First-principles data

Task: estimate the r2SCAN+U result for KAg2FeV2O8 (P-3).
Answer: C11 168 GPa, C12 85.8 GPa, C13 65.8 GPa, C33 94.7 GPa, C44 26.5 GPa and C14 -6.8 GPa